Computed values

NiAl (space group Pm-3m, no. 221), O at a vacancy of Ni near Ni on Al's site by r2SCAN -> O offset from the closest perfect-lattice Ni site 1.19 Å